Task: estimate the MACE-MPA-0 (machine-learned potential) result for the B1 silver chloride(001) surface (slab thickness = 22.2 Å).
Answer: surface energy σ 0.14 J/m2

Task: estimate the MACE-MPA-0 (machine-learned potential) result for a (100)-oriented surface of TaMoN (tantalum molybdenum nitride) (P4/nmm) (slab thickness = 6.2 Å).
Answer: surface energy σ 2.62 J/m2

Task: estimate the SevenNet-0 (machine-learned potential) result for a (110)-oriented surface of SnO$_2$ (tin dioxide) (I$\bar{4}$2d) (slab thickness = 6.2 Å).
Answer: surface energy σ 0.35 J/m2

Task: estimate the DFT-LDA result for the (0001) surface of WMo2 (P-3m1) (8.2 Å film) (remark: doubtful: it includes the strain energy of another functional's geometry).
Answer: surface energy σ 3.55 J/m2

Task: estimate the PET-OMat-S (machine-learned potential) result for the L12 Ir$_3$Zr(111) surface (slab thickness = 4.6 Å).
Answer: surface energy σ 2.15 J/m2

Task: estimate the MACE-MPA-0 (machine-learned potential) result for the 1H-AlCaSi(11$\bar{2}$0) surface (slab thickness = 12.6 Å).
Answer: surface energy σ 0.96 J/m2

Task: estimate the PET-OMAD-S (machine-learned potential) result for a (11$\bar{2}$0)-oriented surface of MgHgZn$_3$S$_5$ (magnesium mercury zinc sulfide) (R3m) (slab thickness = 3.9 Å).
Answer: surface energy σ 0.34 J/m2

Task: estimate the DFT (PBEsol) result for a (001)-oriented surface of NaReO$_4$ (sodium perrhenate) (I4$_1$/a) (slab thickness = 11.5 Å).
Answer: surface energy σ 0.19 J/m2

Q: What does DFT (PBE) give for the NbTiGe$_2$Si$_2$(100) surface (C2) (slab thickness = 8.5 Å) (remark: doubtful: it includes the strain energy of another functional's geometry)?
A: The surface energy σ is 1.62 J/m2.

Task: estimate the r²SCAN+D3(BJ) result for a (100)-oriented surface of SnPbGe$_2$ (tin lead germanide) (Pmn2$_1$) (slab thickness = 8.8 Å) (remark: doubtful: it includes the strain energy of another functional's geometry).
Answer: surface energy σ 0.81 J/m2

Experiment gives Al (Fm-3m) a mean surface energy of 0.98 J/m² (solid-vapor surface).
Task: estimate the PET-OMAD-S (machine-learned potential) result for the dhcp aluminum(10$\bar{1}$0) surface (slab thickness = 7.4 Å).
Answer: surface energy σ 0.97 J/m2

Task: estimate the DFT (PBEsol) result for the Al$_2$In$_2$BAs$_5$(010) surface (Cm) (slab thickness = 4.0 Å).
Answer: surface energy σ 0.52 J/m2